Within HSE06, D019 MgCd3 in P63/mmc (r2SCAN structure) is found to have a ballistic conductance per area (across the (0001) plane) of 0.538 ×10¹⁵ S/m², a ballistic conductance per area (across the (10-10) plane) of 0.536 ×10¹⁵ S/m², a ballistic conductance per area (across the (11-20) plane) of 0.548 ×10¹⁵ S/m² and a ballistic conductance per area (across the (10-11) plane) of 0.559 ×10¹⁵ S/m².

Within transition-state theory on r2SCAN+rVV10, the reaction [C2H5O]* + HfCl4 → Cl* + [C2H5O]HfCl3 at a full inhibitor layer of ethanol (bound by EtOH → C2H5O* + ½ H2; 5.9 per nm²), less one molecule per cell, on bare Mo(110) (1.54 nm² cell, gas at 10 Pa) (remark: not checked against measurements; from a constrained structure, not a true saddle; its electronic state is in doubt; the reference layer relaxed to a lower form; the top may be a constrained point on the way into the layer; with estimated vibrations) is found to have a Arrhenius activation energy of the reaction from the adsorbed state (250 °C) of 0.48 eV, a log10 of the prefactor of the reaction from the adsorbed state in s⁻¹ (250 °C) of 12.8 and a log10 of the rate constant of the reaction from the adsorbed state in s⁻¹ (250 °C) of 8.2.

the fcc iridium (111) junction with a 2-atomic-plane hcp ruthenium (0001) liner (listed from the bottom up, strained by up to 0.4%, close-packed rows parallel, the two leads aligned) was studied in PBEsol + Landauer transport (remark: the same calculation in r2SCAN missed its lab check on sharp joins of pure metals; an idealized interface), where its specific resistance equals 0.291 fΩ m², its mean electron reflection probability equals 35.8 % and its Landauer conductance per area equals 1.232 ×10¹⁵ S/m².

the gas-phase dissociative ionization e⁻ + CoH(chd) → CoH + chd⁺ + 2 e⁻ (chd: 1,3-cyclohexadiene) was studied in ωB97M-V//ωB97X-D3(BJ) (remark: not checked against measurements), where its thermochemical threshold energy at 0 K equals 9.43 eV.